Simulation summary

HSE06 gives a (110)-cut slab of AlRu4Ta2Ti (about 9 Å thick, with Ga for the outermost Al) a calculated band gap of 0.0 eV.
PBEsol+D3(BJ) predicts that the (101) surface of MgB2S4 in I4/m (12.3 Å film) has an ionization energy of 6.1 eV.
PBEsol predicts that a (10-10)-cut slab of NTi2Zn (about 13 Å thick) has a work function of 4.0 eV.
HSE06 gives AlBaGeZn2 in I4mm a density of states within about 0.2 eV of the Fermi level of 0.276 states/eV per atom.
r²SCAN predicts that the neutral point defect Vac_O (site 2 of 8) in CdMg4O8Zn3 in P3m1 (48-atom cell) has a mean outward shift of the defect site's first shell of neighbours of -0.085 Å and a largest shift of a host atom of 0.431 Å.
PBEsol gives a (10-10) slab of Co2RuSc3Sn3 in P-62m (6.4 Å film) a magnetic moment of 0.0 μB per atom.
PBEsol predicts that Bi2CaIn2Sn in Pmc21 has a lattice constant a of 4.675 Å, a lattice constant b of 10.74 Å, a lattice constant c of 7.043 Å, a density of 7.574 g/cm³, a mean distance to the nearest neighbour of 3.134 Å and a shortest distance between two atoms of 3.023 Å.
HSE06 gives the (100) surface of SrLaSi4 in I-4m2 (6.6 Å film) a density of states within about 0.2 eV of the Fermi level of 0.322 states/eV per atom.
r²SCAN predicts that the neutral point defect Se_Ni (next to 2 S and 4 Se) in a sheet of ordered NiSe1.5S0.5 (36-atom cell, from the pure elements) has a formation energy of 2.0 eV.
PBEsol gives Pd2ZnIn in Fm-3m a formation energy of -0.5 eV per atom.
PBEsol gives a (100) slab of FeIrLaSi2 in I-4m2 (8.1 Å film) a density of states within about 0.2 eV of the Fermi level of 0.689 states/eV per atom, a spin polarisation near the Fermi level of -18.09 % and a largest spin moment on one atom of 1.805 μB.
PBEsol predicts that Al4CoPtRh in C2/m has a volume of 14 Å³ per atom.
PBEsol predicts that AsNi5 in C2/m has an elastic Debye temperature of 390.0 K.
r2SCAN+rVV10 predicts that the point defect Sb_Se in ordered Mg0.75Cd0.25Se in P-43m (1 in 16) has a substitution energy of 3.4 eV.
PBEsol+DMFT gives a (0001) slab of GeNiO3 in R-3 (4.5 Å film) a largest lasting moment of a d shell in the paramagnet of 1.893 μB and a largest instantaneous moment of a d shell of 1.928 μB.
HSE06 predicts that the point defect Pd_Ni in BaNiP2Ti in I-4m2 (1 in 5) (remark: doubtful: the k-points may have missed a band edge, or a crossing of bands) has a calculated widest gap near the Fermi level of 0.461 eV and a calculated gap between filled and empty levels of 0.461 eV.
PBEsol predicts that a (10-10) slab of AuCoO2 in R-3m (8.3 Å film) (remark: doubtful) has a surface energy of 1.8 J/m².
r²SCAN gives Fe2Mn3Ni9Pd in Imm2 a density of states within about 0.4 eV of the Fermi level of 0.604 states/eV per atom, a spin polarisation near the Fermi level of -48.17 %, a largest spin moment on one atom of 3.737 μB and an energy of mixing from FeMnNi3 and PdMnNi3 in the Imm2 structure of -6.651 meV/atom.
HSE06 gives Cs2GePbSnTe4 in Cm a mean distance from Sn to its 5 nearest neighbours of 3.060 Å and a mean distance from Ge to its 5 nearest neighbours of 2.961 Å.
PBEsol gives BaMo3Se3 in P63/m a density of states within about 0.4 eV of the Fermi level of 0.462 states/eV per atom.
r²SCAN gives the point defect Co_Ru (site 2 of 4) in Ni3Ru7 in P-6m2 (14.3% Co) a lattice constant a of 2.656 Å, a lattice constant c of 20.53 Å, a mean distance from the doped site to its 12 nearest neighbours of 2.606 Å and a change in volume per atom of -1.960 %.
PBEsol+DMFT gives a neutral Na vacancy in Na2Fe2OSe2 in I4/mmm (35-atom cell) a largest lasting moment of a d shell in the paramagnet of 3.471 μB and a largest instantaneous moment of a d shell of 3.540 μB.
LDA predicts that the neutral point defect Ca_i in Ca5CoO6 in C2/m (36-atom cell, from the pure elements) (remark: doubtful: it includes the strain energy of another functional's geometry) has a formation energy of -1.2 eV.
HSE06 gives the point defect Te_Sb in Ag2GeS4Sb in Pmn21 (1 in 4) a density of states within about 0.4 eV of the Fermi level of 0.097 states/eV per atom.
HISS gives the point defect F_S (next to 3 Cr) in CrCuS3Sr in P21/m (16.7% F) a calculated widest gap near the Fermi level of 1.463 eV, a calculated gap between filled and empty levels of 1.463 eV, a net spin moment of the cell of 7 μB and a largest spin moment on one atom of 3.530 μB.
vdW-DF3-opt1 gives the (100) surface of MgZn2Se3 in I-4m2 (6.1 Å film) an electron affinity of 4.0 eV.
SevenNet-l3i5+D3(BJ) (machine-learned potential) gives AsO5Ta in P4/n a lowest optical phonon at the zone centre (negative if imaginary) of 70.00 cm⁻¹.
r²SCAN predicts that a (11-20) slab of Al4AsN2P in P3m1 (8.8 Å film) has a mean distance to the nearest neighbour of 2.028 Å, a distance between the film's outermost nuclei of 8.585 Å and a shortest distance between two atoms of 1.763 Å.
r2SCAN-L gives Mn4P2Sc in P42/mnm (remark: doubtful: it includes the strain energy of another functional's geometry) a formation energy of -0.7 eV per atom.
vdW-DF-C09 predicts that YLuSc2In2O in Cmcm (remark: doubtful: it includes the strain energy of another functional's geometry) has an energy of mixing from Y2Sc2In2O and Lu2Sc2In2O in the I4/mmm structure of 1.459 meV/atom.
HSE06 gives CoNi4Pd3 in C2/m (remark: doubtful: the run may have ended in a false, metastable or unconverged electronic or spin state) a density of states within about 0.4 eV of the Fermi level of 0.354 states/eV per atom and a spin polarisation near the Fermi level of -39.60 %.
HSE06 predicts that a (11-20) slab of AuBaPd2 in R-3m (6.9 Å film) has a work function of 3.3 eV.